{"formula": "melt-quenched amorphous InGaZnO4 (quench rate 270 K/ps)", "case": "O atom (bonded to 3 In and 1 Zn; 3.53 Å from the defect) at interstitial H (charge -1; as a hydroxyl; nearest metals Zn at 2.5 Å, In at 2.5 Å, In at 2.7 Å, Zn at 2.7 Å and Zn at 2.8 Å)", "xc": "r2SCAN", "remark": "not checked against measurements; a learned potential made the glass; the structure isn't a minimum in HSE06; it may ionize in a larger cell; metals trap two of the electrons, and in HSE06 such forms are almost never as stable as charge +1; includes a lasting rearrangement of the glass; without the cell's charged background, about 0.2 eV higher per unit of positive charge; with the core hole its sign may differ", "initial-state ΔBE(O 1s) vs. the O mean in the defect-free film [eV]": 0.34, "O 1s binding energy shift without final-state effects, relative to the same atom in the absence of the defect [eV]": -0.09}